Formula	Case	Theory	Remark	Equilibrium defect charge with EF aligned to the bottom of the conduction band of 4H-SiC [e]
an O vacancy near the interface of nitrided SiO2 on the polar faces of 4H-SiC	2.0 Å into the amorphous SiO2 from interface 1, the Si face, (0001), of 4H-SiC against nitrided SiO2, at a site bonded to 2 Si	HISS	one site in one model; shallow levels aren't counted; the carrier is trapped on other atoms nearby; its rebonding leaves an atom further out short of a bond	0.00